DFT results

CoCu (Pm-3m, no. 221); SevenNet-l3i5 (machine-learned potential) (remark: without LO-TO splitting); maximum zone-center phonon frequency (no LO-TO splitting): 279 cm⁻¹
CdSCl (P2_1/m, no. 11); PET-OMat-S+D3(BJ) (machine-learned potential); bulk modulus B_0: 51 GPa
ordered BiSbSe1.5Te1.5 (R3m, no. 160), uniaxial [11-20] strain of +1%; PBE+D3(BJ); average volume per atom: 29.9 Å3/atom
ordered YTa0.5Nb0.5O4 (C2, no. 5), -2.4% (010) biaxial strain; DFT (PBEsol); lattice parameter a: 6.792 Å; unit-cell parameter b: 11.12 Å; cell parameter along the c axis: 4.926 Å; volumetric mass density: 6.835 g cm⁻³; average nearest-neighbor distance ⟨d_NN⟩: 1.944 Å; shortest Y–X distance (X in the first shell): 2.234 Å